Simulation summary

When AlHI2* → AlI2* + H* on D0₂₃-ZrAl3(110), Al-terminated is calculated with rev-vdW-DF2, the d(Al–H) at the transition state for the bond being cleaved is 3.15 Å, the magnitude of the TS imaginary frequency with the slab atoms held fixed is 294 cm^-1, the q_Bader(ads) at the TS is -1.39 e and the ΔZPE‡ (forward) is -0.06 eV.
When the reaction AlH3(N(CH3)3)* → AlH2(N(CH3)3)* + H* on Al-terminated θ-CuAl2(001) precovered with 21.9 Cu per nm² (slab area 1.46 × 10⁻¹⁴ cm² per cell) is calculated with rev-vdW-DF2 (remark: the layer has a lower arrangement that the search missed; the surface itself rearranges; counts from the reactant's rearranged layer; the layer is metastable), the d(Al–H) at the transition state for the bond being cleaved is 2.61 Å, the magnitude of the TS imaginary frequency with the slab atoms held fixed is 190 cm^-1, the q_Bader(ads) at the TS is 0.38 e and the ΔZPE‡ (forward) is -0.02 eV.